Simulation summary

Crystal  Symmetry  Case  Method  Remark  Result
Al₀.₆₇Sc₀.₃₃N, layered hexagonal, buckling suppressed by constraint, La dopant on 8.33% of cation sites  -  in-plane lattice fixed to that of wurtzite (0001) at +1% biaxial strain, one Al₂₈Sc₁₆La₄N₄₈ special quasirandom structure  LDA  not checked against measurements  lattice parameter a 3.341 Å; lattice constant c 4.547 Å
α-cristobalite SiO₂(101) surface with 4.9 single silanol groups per nm²  -  band of the bend of OH bonded to Hf and Si (one mode per cell) at the reacting site after the step Hf-O-H* + SiCl4 → Hf-O-SiCl3* + HCl (earlier: HfCl4 binds at O-H and loses Cl as HCl, then H2O replaces the grafted group's Cl with OH, releasing HCl (three times)), computational cell 1.6 nm² in area  GGA-PBEsol  not checked against measurements; a dipole slope is far from the other methods'; the product may have lower forms  infrared intensity per cell for polarization perpendicular to the surface 16 km/mol
amorphous In-Ga mixed oxide with a molar In-to-Ga ratio of 1:1  -  In atom (with a share of the trapped electrons; neighbours O at 2.16, 2.17 and 2.32 Å; nearest metal In at 2.93 Å; 1.85 Å from the defect) at an O vacancy (charge 0; the missing O was bonded to 2 In and 1 Ga; nearest metals In at 1.8 Å, In at 2.3 Å, Ga at 3.0 Å, Ga at 3.1 Å and Ga at 3.3 Å)  r²SCAN  such values missed their lab check, which had only other elements; a learned potential made the glass  ¹¹⁵In nuclear quadrupole coupling constant (C_Q) -362 MHz; quadrupolar asymmetry parameter η_Q 0.81
a free-standing (010) film of 6 cation layers cut from monoclinic (P21/c) HfO2  -  at +1.5% biaxial strain, bare  HSE06 on r2SCAN+rVV10 geometries  not checked against measurements  surface energy (mean of both faces, relative to the equally strained crystal) 1.5 J/m²; energy with respect to strain-free monoclinic bulk (P21/c) 437.0 meV per cation; E_bulk(parent crystal, same strain) − E_bulk(monoclinic P21/c, unstrained) 5.0 meV per cation; absolute electrostatic potential energy difference between the vacuum regions on either side of the slab 0.00 eV
CuAl  C2/m, #12  Cu self-interstitial, most stable open-site configuration found, dumbbells excluded, monoclinic angle β = 125°  RPBE + dilute-defect thermodynamics  not checked against measurements  apparent defect formation energy at 300 °C, stoichiometric composition 0.47 eV; E_f^eff (300 °C, 0.2 at.% excess Al) 0.73 eV; E_f^eff (300 °C, 0.2 at.% excess Cu) 0.30 eV
h-BN  -  Ba substituting for B  DD-RSH-CAM  this method missed its lab check  trap level E_t − E_v (0/-1) 2.76 eV; trap depth E_c − E_t (0/-1) 3.97 eV
Pd2In3  P-3m1  -  RPBE  not checked against measurements  EPC constant λ 0.305; transport electron-phonon coupling constant λ_tr along a 0.315; transport electron-phonon coupling constant λ_tr along c 0.308; ω_ln (log-averaged phonon frequency) 9.66 meV
Ni in place of one Co atom in the top plane of the ferromagnetic Co(0001) surface  -  -  RPBE on rescaled rev-vdW-DF2 geometries  the same calculation in rev-vdW-DF2 missed its lab check on pure metals  substitution energy (Ni taken from ferromagnetic solid Ni, Co returned to ferromagnetic solid Co) -0.12 eV; ΔE_seg (this site minus the equivalent site at 4.0 Å depth) -0.09 eV
Al-substituted TiO₂ in the brookite phase (2 Al replacing Ti, 1 O vacancy, 16-f.u. cell)  -  energetically preferred among sampled configurations, mechanically free  LDA  the same calculation in r2SCAN+rVV10 missed its lab check; these methods wrongly put other TiO2 phases below rutile; the brookite cell's phonons weren't tested  E − E_rutile -7.1 meV per formula unit
conversion of surface-bound MoO₂Cl₂ and BH₂ into surface-bound MoO₂Cl and BH₂Cl on Mo(111)  -  -  rev-vdW-DF2  this method missed its lab check; the saddle has no imaginary mode on a rigid slab; the barrier may be too low, as DFT didn't follow the whole path; the saddle is mainly another motion than the bond's breaking  activation energy relative to the separately adsorbed reactants 1.61 eV
NaCl-type ZnO with 25% Li and 25% Sc substitution on the cation sublattice  -  fully relaxed, single Zn₂₄Li₁₂Sc₁₂O₄₈ SQS  r2SCAN+rVV10  -  ECN of O 5.8; mean bond length around O 2.130 Å
3C-SiC  F-43m  Li on C's site  HSE  a charge may not be stable  emission linewidth at 300 K for hole capture by the +2 charge state 0.42 eV